{"formula": "lead(II) oxide", "case": "2D sheet, +1% uniaxial strain along the shortest lattice vector", "xc": "GGA-PBEsol", "in-plane lateral strain [%]": -0.863}